According to transition-state theory on optB88-vdW//r2SCAN+rVV10, the reaction O-H* + MoOCl4 → O-MoOCl3* + HCl at a full inhibitor layer of aniline (bound by aniline + OH* → C6H6N* + H2O; 4.5 per nm²), less one molecule per cell, on amorphous Al2O3 with 7.2 OH per nm² (1.11 nm² cell, gas at 10 Pa) (remark: not checked against measurements; from a constrained structure, not a true saddle; one patch of a glass that a learned potential made; the slab has a lower form; the true top may be higher; with estimated vibrations) has a lg(r$_{net}$ / s⁻¹) per site, competing pathways excluded, T = 250 °C of -6.2, a lg(r$_{net}$ / s⁻¹) per site, competing pathways excluded, T = 400 °C of -5.0 and a lg(r$_{net}$ / s⁻¹) per site, competing pathways excluded, T = 550 °C of -4.1. At the transition-state theory on optB88-vdW//r2SCAN+rVV10 level, the reaction Ru(EtCp)2 → C14H17Ru* + H* (by C-H scission; Ru(EtCp)2 = bis(ethylcyclopentadienyl)ruthenium) at a full inhibitor layer of aniline (bound by aniline → C6H6N* + ½ H2; 2.0 per nm²) on W (110), bare (A = 1.48 nm², P = 10 Pa) (remark: not checked against measurements; assumes that the H is carried off; with estimated vibrations) shows a lg(r$_{net}$ / s⁻¹) per site, competing pathways excluded, T = 150 °C of 4.2, a lg(r$_{net}$ / s⁻¹) per site, competing pathways excluded, T = 250 °C of 4.0 and a lg(r$_{net}$ / s⁻¹) per site, competing pathways excluded, T = 350 °C of 3.5. At the transition-state theory on ωB97M-V//r2SCAN+rVV10 level, the reaction O-[C3H9Si]* + TiBr4 → O-TiBr3* + [C3H9Si]Br at a full inhibitor layer of (dimethylamino)trimethylsilane (bound by SiMe3(NMe2) + H* → SiC3H9* + C2H7N; 0.7 per nm²) on methylated a-SiO$_{2}$ (SiOCH model) with 2.8 Si-CH$_{3}$ and 1.4 OH per nm² (A = 1.45 nm², P = 10 Pa) (remark: not checked against measurements; one patch of a glass that a learned potential made; the slab may have a lower form; with estimated vibrations) shows a lg(r$_{net}$ / s⁻¹) per site, competing pathways excluded, T = 250 °C of -11.9, a lg(r$_{net}$ / s⁻¹) per site, competing pathways excluded, T = 400 °C of -9.3 and a lg(r$_{net}$ / s⁻¹) per site, competing pathways excluded, T = 550 °C of -7.5. At the transition-state theory on r2SCAN+rVV10 level, the reaction Mo(CO)6 → MoC6O6(NH2)* (in which the surface's Si-N bond parts, with what it took from the surface in brackets) at a full inhibitor layer of 2,2,6,6-tetramethyl-3,5-heptanedione (enol) (bound by Hthd + NH2* → C11H19O2* + NH3; 1.7 per nm²) on amorphous Si$_{3}$N$_{4}$ with 4.3 NH$_{2}$ and 4.3 NH per 100 Å² of surface (A = 1.16 nm², P = 10 Pa) (remark: not checked against measurements; from a constrained structure, not a true saddle; its edge-sharing tetrahedra may be unusually reactive; one patch of a glass that a learned potential made; the final products' energy is unknown; the slab has a lower form; with estimated vibrations) shows a lg(r$_{net}$ / s⁻¹) per site, competing pathways excluded, T = 150 °C of -50.1, a lg(r$_{net}$ / s⁻¹) per site, competing pathways excluded, T = 250 °C of -40.6 and a lg(r$_{net}$ / s⁻¹) per site, competing pathways excluded, T = 350 °C of -34.1. At the transition-state theory on r2SCAN+rVV10 level, the reaction [C2H5O]* + Ru(EtCp)2 → EtCp* + [C2H5O]Ru(EtCp) (Ru(EtCp)2 = bis(ethylcyclopentadienyl)ruthenium) at a full inhibitor layer of ethanol (bound by EtOH → C2H5O* + ½ H2; 5.7 per nm²) on Ru (0001), bare (A = 1.57 nm², P = 10 Pa) (remark: not checked against measurements; from a constrained structure, not a true saddle; the separated products may be too high; the top may be a constrained point on the way into the layer; with estimated vibrations) shows a lg(r$_{net}$ / s⁻¹) per site, competing pathways excluded, T = 150 °C of -27.6, a lg(r$_{net}$ / s⁻¹) per site, competing pathways excluded, T = 250 °C of -21.7 and a lg(r$_{net}$ / s⁻¹) per site, competing pathways excluded, T = 350 °C of -18.0. According to transition-state theory on r2SCAN+rVV10, the reaction [C4H9S]* + Ru(EtCp)(dmpd) → dmpd* + [C4H9S]Ru(EtCp) (Ru(EtCp)(dmpd) = (2,4-dimethylpentadienyl)(ethylcyclopentadienyl)ruthenium) at a full inhibitor layer of butanethiol (bound by BuSH → C4H9S* + ½ H2; 5.6 per nm²), less one molecule per cell, on clean TiN(100) (A = 1.78 nm², P = 10 Pa) (remark: not checked against measurements; from a constrained structure, not a true saddle; its electronic state is in doubt; the final products' energy is unknown; the reference layer relaxed to a lower form; with estimated vibrations) has a lg(r$_{net}$ / s⁻¹) per site, competing pathways excluded, T = 150 °C of -63.6, a lg(r$_{net}$ / s⁻¹) per site, competing pathways excluded, T = 250 °C of -51.8 and a lg(r$_{net}$ / s⁻¹) per site, competing pathways excluded, T = 350 °C of -43.7. According to transition-state theory on r2SCAN+rVV10, the reaction O-H* + HfCp(NMe2)3 → O-Hf(C5H5)(NMe2)2* + HNMe2 (HfCp(NMe2)3 = (cyclopentadienyl)tris(dimethylamido)hafnium) at a full inhibitor layer of butylamine (bound by BuNH2 + OH* → C4H10N* + H2O; 4.2 per nm²), less one molecule per cell, on a-HfO$_{2}$ slab with 6.7 surface OH per nm² (A = 1.19 nm², P = 10 Pa) (remark: not checked against measurements; a surface atom is drawn up, over an unknown barrier; from a constrained structure, not a true saddle; one patch of a glass that a learned potential made; the separated products may be too high; the top may be a constrained point on the way into the layer; with estimated vibrations) has a lg(r$_{net}$ / s⁻¹) per site, competing pathways excluded, T = 150 °C of -15.7, a lg(r$_{net}$ / s⁻¹) per site, competing pathways excluded, T = 250 °C of -14.1 and a lg(r$_{net}$ / s⁻¹) per site, competing pathways excluded, T = 350 °C of -13.0. At the transition-state theory on r2SCAN+rVV10 level, the reaction [C6H5N]H* + MoCp2H2 → [C6H5N]MoH(C5H5)2* + H2 (MoCp2H2 = bis(cyclopentadienyl)dihydridomolybdenum) at a full inhibitor layer of aniline (bound by aniline → C6H6N* + ½ H2; 2.6 per nm²) on Mo (110), bare (A = 1.54 nm², P = 10 Pa) (remark: not checked against measurements; from a constrained structure, not a true saddle; the final products' energy is unknown; with estimated vibrations) shows a lg(r$_{net}$ / s⁻¹) per site, competing pathways excluded, T = 150 °C of -31.8, a lg(r$_{net}$ / s⁻¹) per site, competing pathways excluded, T = 250 °C of -26.0 and a lg(r$_{net}$ / s⁻¹) per site, competing pathways excluded, T = 350 °C of -22.0. According to transition-state theory on rev-vdW-DF2//r2SCAN+rVV10, the reaction Ru(tmm)(CO)3 → Ru(tmm)(CO)2* + CO* (Ru(tmm)(CO)3 = tricarbonyl(trimethylenemethane)ruthenium) at a full inhibitor layer of butanethiol (bound by BuSH → C4H9S* + ½ H2; 6.1 per nm²) on Cu (111), bare (A = 1.48 nm², P = 10 Pa) (remark: not checked against measurements; a structure isn't fully relaxed; a surface atom is drawn up, over an unknown barrier; from a constrained structure, not a true saddle; the final products' energy is unknown; the inhibitors move aside, over an unknown barrier; with estimated vibrations) has a lg(r$_{net}$ / s⁻¹) per site, competing pathways excluded, T = 150 °C of -46.8, a lg(r$_{net}$ / s⁻¹) per site, competing pathways excluded, T = 250 °C of -38.0 and a lg(r$_{net}$ / s⁻¹) per site, competing pathways excluded, T = 350 °C of -32.0.